{"compound": "LaZn8Ti7F48", "space_group": "R-3", "system": "(01-12)-oriented surface", "method": "r2SCAN", "surface energy γ [J m-2]": 0.30}
{"compound": "Ta2Nb", "space_group": "Fmmm", "system": "(010) surface", "method": "r2SCAN", "surface energy γ [J m-2]": 2.44}
{"compound": "Ta3Fe3AlSi5", "space_group": "Immm", "system": "(112)-oriented surface", "method": "r2SCAN", "surface energy γ [J m-2]": 2.32}
{"compound": "ScCu4Ag", "space_group": "F-43m", "system": "(100)-oriented surface", "method": "r2SCAN", "surface energy γ [J m-2]": 1.61}
{"compound": "Zr6ON", "space_group": "R32", "system": "(11-23)-oriented surface", "method": "r2SCAN", "surface energy γ [J m-2]": 1.94}
{"compound": "LiInS2", "space_group": "Pna21", "system": "(011) surface", "method": "r2SCAN+rVV10", "surface energy γ [J m-2]": 0.69}
{"compound": "Pd7In", "space_group": "I4/mmm", "system": "(114)-oriented surface", "method": "r2SCAN", "surface energy γ [J m-2]": 1.42}
{"compound": "Hf3Se2", "space_group": "P63/mmc", "system": "(10-11)-oriented surface", "method": "r2SCAN+D4", "surface energy γ [J m-2]": 1.77}
{"compound": "La5IrAu2", "space_group": "Pbam", "system": "(100)-oriented surface", "method": "r2SCAN+rVV10", "surface energy γ [J m-2]": 0.81}
{"compound": "SrSn3Se4", "space_group": "Pm", "system": "(001)-oriented surface", "method": "r2SCAN", "remark": "may be polar", "surface energy γ [J m-2]": 0.23}
{"compound": "Ba11Sr4CdO16", "space_group": "I4/mmm", "system": "(301) surface", "method": "r2SCAN", "surface energy γ [J m-2]": 0.53}
{"compound": "Zr5Si4", "space_group": "P21/c", "system": "(100)-oriented surface", "method": "r2SCAN", "surface energy γ [J m-2]": 1.72}
{"compound": "iron(II) aluminate spinel", "system": "(100)-oriented surface", "method": "r2SCAN", "remark": "may be polar", "surface energy γ [J m-2]": 1.49}
{"compound": "AgAlSnTe4", "space_group": "I-4", "system": "(101)-oriented surface", "method": "r2SCAN+rVV10", "remark": "may be polar", "surface energy γ [J m-2]": 0.53}
{"compound": "AlCl3 (aluminium chloride)", "space_group": "C2/m", "system": "(11-1)-oriented surface", "method": "r2SCAN+rVV10", "surface energy γ [J m-2]": 0.25}
{"compound": "hcp hafnium", "space_group": "P63/mmc", "system": "(10-10)-oriented surface", "method": "r2SCAN", "surface energy γ [J m-2]": 2.07}
{"compound": "Ba8La15TiO32", "space_group": "C2/m", "system": "(010)-oriented surface", "method": "r2SCAN", "remark": "may be polar", "surface energy γ [J m-2]": 0.82}
{"compound": "MnBe2Si", "space_group": "R3m", "system": "(20-25)-oriented surface", "method": "PBEsol", "surface energy γ [J m-2]": 1.80}
{"compound": "SnGe", "space_group": "F-43m", "system": "(110)-oriented surface", "method": "r2SCAN", "surface energy γ [J m-2]": 0.85}
{"compound": "Ni5Ge3", "space_group": "C2/c", "system": "(31-3)-oriented surface, spin-unpolarized", "method": "r2SCAN", "surface energy γ [J m-2]": 1.61}
{"compound": "TiP2S6", "space_group": "Fdd2", "system": "(010)-oriented surface", "method": "r2SCAN+rVV10", "surface energy γ [J m-2]": 0.37}
{"compound": "Li2BaSb2", "space_group": "I4/mmm", "system": "(103)-oriented surface", "method": "r2SCAN+rVV10", "surface energy γ [J m-2]": 0.61}
{"compound": "KNaLaNbO5", "space_group": "P4/nmm", "system": "(001)-oriented surface", "method": "r2SCAN", "remark": "may be polar", "surface energy γ [J m-2]": 1.40}
{"compound": "ZnMoO4", "space_group": "P2/c", "system": "(010) surface", "method": "r2SCAN+U+rVV10", "surface energy γ [J m-2]": 0.62}